DFT results

Na3AgO2(011) on top of LaNbO4(110) was studied in r2SCAN+rVV10, where its work per unit area to separate the interface into two free surfaces equals 1.60 J/m2, its minimum interfacial distance equals 2.11 Å and its interface dipole equals -0.336 eV.
TaN-terminated Ta2N(10−11) covered by Ta(110) was studied in r2SCAN+rVV10, where its reversible work per unit area to separate the interface into two free surfaces equals 3.71 J/m2, its work of adhesion (limited to the metal's work of cohesion) equals 3.71 J/m2, its wetting angle equals 72.7 ° and its interface spacing equals 1.75 Å.
Pnma YScO3(100) on P-43m Cu3VS4(110) was studied in r2SCAN+rVV10, where its work per unit area to separate the interface into two free surfaces equals 1.17 J/m2, its minimum interfacial distance equals 1.86 Å and its interface dipole equals 0.274 eV.
Pmmn Cu3Sn(001) on Im-3m W(100) was studied in r2SCAN+rVV10, where its work per unit area to separate the interface into two free surfaces equals 3.96 J/m2, its minimum interfacial distance equals 2.56 Å and its Φ(Cu3Sn) − Φ(W) equals 0.260 eV.
Within r2SCAN+rVV10, InSbS3(001) on top of SrO(100), coincidence cell 2 is found to have a work per unit area to separate the interface into two free surfaces of 0.326 J/m2, a minimum interfacial distance of 2.97 Å and an interface dipole of 0.755 eV.
Within r2SCAN+rVV10, YF3(111) on top of Li2AgSb(110) is found to have a work per unit area to separate the interface into two free surfaces of 1.13 J/m2, a minimum interfacial distance of 1.85 Å and an interface dipole of -0.578 eV.
P-3m1 CaMg2Sb2(0001) on P4mm BaTiO3(100) was studied in r2SCAN+rVV10, where its work per unit area to separate the interface into two free surfaces equals 1.36 J/m2, its minimum interfacial distance equals 2.05 Å and its interface dipole equals -0.0400 eV.
Within r2SCAN+rVV10, LaSb5O12(10-11) on top of hexagonal MoTe2(0001) is found to have a work per unit area to separate the interface into two free surfaces of 0.271 J/m2, a minimum interfacial distance of 1.92 Å and an interface dipole of 2.14 eV.
P-3m1 Ta2C(10-10) on Pnma LaLuO3(111) was studied in r2SCAN+rVV10 (remark: this method failed a lab check: work of separation), where its work per unit area to separate the interface into two free surfaces equals 2.30 J/m2.
CrB4(100) on top of SrGa4(112) was studied in r2SCAN+rVV10, where its work per unit area to separate the interface into two free surfaces equals 3.24 J/m2, its minimum interfacial distance equals 2.21 Å and its Φ(CrB4) − Φ(SrGa4) equals -0.00240 eV.
Within r2SCAN+rVV10, PtO2(010) on top of monoclinic Ga2O3(100) is found to have a work per unit area to separate the interface into two free surfaces of 1.43 J/m2, a minimum interfacial distance of 1.89 Å and an interface dipole of 1.85 eV.
P63/mmc PtSn(10-11) on P4mm PbTiO3(100) was studied in r2SCAN+rVV10 (remark: this method failed a lab check: work of separation), where its work per unit area to separate the interface into two free surfaces equals 0.963 J/m2.
Within r2SCAN+rVV10, P63/mmc Ti3Al(10-10) on F-43m CdSe(110) (remark: this method failed a lab check: work of separation) is found to have a work per unit area to separate the interface into two free surfaces of 1.95 J/m2.
Within r2SCAN+rVV10, Im-3m Nb(110) on C2/c Ta2O5(100), fit 2 (remark: this method failed a lab check: work of separation) is found to have a work per unit area to separate the interface into two free surfaces of 2.22 J/m2.
Pb(111) on top of YVO4(100) was studied in r2SCAN+rVV10 (remark: this method failed a lab check: work of separation), where its work per unit area to separate the interface into two free surfaces equals 0.446 J/m2.
Within r2SCAN+rVV10, SiTe2(0001) on top of In2Ge2O7(110), coincidence cell 3 (remark: this method failed a lab check: work of separation) is found to have a work per unit area to separate the interface into two free surfaces of 0.355 J/m2.
Within r2SCAN+rVV10, GaP(111)B on top of AlP(111)A, coincidence cell 3 is found to have a work per unit area to separate the interface into two free surfaces of 2.76 J/m2, a minimum interfacial distance of 2.36 Å and an interface dipole of 0.513 eV.
BaMg2Sb2(0001) on top of La2O2S(0001), coincidence cell 2 was studied in r2SCAN+rVV10, where its work per unit area to separate the interface into two free surfaces equals 0.867 J/m2, its minimum interfacial distance equals 2.04 Å and its interface dipole equals 1.10 eV.
Within r2SCAN+rVV10, LaBi(100) on top of AlGaAs2(112) [zincblende (110)] (remark: this method failed a lab check: work of separation) is found to have a work per unit area to separate the interface into two free surfaces of 0.673 J/m2.
Within r2SCAN+rVV10, Pd7Se2(100) on top of NdCd(111) is found to have a work per unit area to separate the interface into two free surfaces of 3.74 J/m2, a minimum interfacial distance of 2.70 Å and a Φ(Pd7Se2) − Φ(NdCd) of 2.43 eV.
Within r2SCAN+rVV10, Pnma GeS(100) on I41/amd LuPO4(100) is found to have a work per unit area to separate the interface into two free surfaces of 0.335 J/m2, a minimum interfacial distance of 2.62 Å and an interface dipole of 0.0464 eV.
Within r2SCAN+rVV10, Al(110) on top of AgCu2PS4(110), coincidence cell 4 (remark: this method failed a lab check: work of separation) is found to have a work per unit area to separate the interface into two free surfaces of 0.880 J/m2.
Within r2SCAN+rVV10, P4/mmm SrNb4O6(001) on P41212 Ti5Si4(001) is found to have a work per unit area to separate the interface into two free surfaces of 1.90 J/m2, a minimum interfacial distance of 1.90 Å and a Φ(SrNb4O6) − Φ(Ti5Si4) of -0.524 eV.
CoPt(001) on top of ScS(100) was studied in r2SCAN+rVV10, where its work per unit area to separate the interface into two free surfaces equals 2.90 J/m2, its minimum interfacial distance equals 2.83 Å and its Φ(CoPt) − Φ(ScS) equals 2.44 eV.
P21/m HfSe3(001) on Cmc21 Rb2S3(100) was studied in r2SCAN+rVV10, where its work per unit area to separate the interface into two free surfaces equals 0.206 J/m2, its minimum interfacial distance equals 3.27 Å and its interface dipole equals -0.0704 eV.
Within r2SCAN+rVV10, Si(110) on top of YScO3(100) is found to have a work per unit area to separate the interface into two free surfaces of 1.54 J/m2, a minimum interfacial distance of 1.75 Å and an interface dipole of 2.81 eV.
Within r2SCAN+rVV10, Cmcm Sr2Ta2O7(010) on Im-3 IrP3(110) is found to have a work per unit area to separate the interface into two free surfaces of 0.931 J/m2, a minimum interfacial distance of 2.18 Å and an interface dipole of -0.421 eV.
Mo2C(111) covered by Pd(111) was studied in r2SCAN+rVV10, where its reversible work per unit area to separate the interface into two free surfaces equals 3.83 J/m2, its work of adhesion (limited to the metal's work of cohesion) equals 3.78 J/m2, its wetting angle equals 0 ° and its interface spacing equals 1.57 Å.
MnPt(001) on top of Hf3Te2(001) was studied in r2SCAN+rVV10, where its work per unit area to separate the interface into two free surfaces equals 1.26 J/m2, its minimum interfacial distance equals 2.64 Å and its Φ(MnPt) − Φ(Hf3Te2) equals 1.12 eV.
P6/mmm BaAg5(0001) on R32 Ni3Se2(10-11) was studied in r2SCAN+rVV10, where its work per unit area to separate the interface into two free surfaces equals 1.45 J/m2, its minimum interfacial distance equals 2.60 Å and its Φ(BaAg5) − Φ(Ni3Se2) equals -1.69 eV.
Within r2SCAN+rVV10, P-43n Ag3PO4(110) on P-4m2 InGaAs2(100) [zincblende (110)] is found to have a work per unit area to separate the interface into two free surfaces of 1.13 J/m2, a minimum interfacial distance of 1.92 Å and an interface dipole of 0.384 eV.
Within r2SCAN+rVV10, CaZrO3(001) on top of InSb(110) is found to have a work per unit area to separate the interface into two free surfaces of 0.515 J/m2, a minimum interfacial distance of 2.20 Å and an interface dipole of -0.965 eV.